First-principles data

r2SCAN+rVV10 run on YIn(PO₄)₂ in I4̄m2 finished: compression modulus = 159 GPa
r²SCAN run on Heusler Co₂HfSn finished: compression modulus = 171 GPa
r²SCAN run on CuSeO₃ in P1̄ finished: compression modulus = 25 GPa
r²SCAN run on Y₆RuO₁₂ (yttrium ruthenium oxide) in R3̄ finished: compression modulus = 153 GPa